DFT results

At the hybrid DFT (HSE06) level, the F-Ca pair (F$_{\mathrm{O}}$–Ca$_{\mathrm{Y}}$) in cubic Y$_{2}$O$_{3}$ in Ia-3 (net charge -1, electron spin 1/2, host Y site with 6 bonds to O averaging 2.28 Å, symmetry close to C1) shows a net spin magnetization summed over all Ca sites of 0.00 electrons, a net spin magnetization summed over all F sites of 0.09 electrons, a net spin magnetization summed over all O sites of 0.34 electrons and a net spin magnetization summed over all Y sites of 0.57 electrons.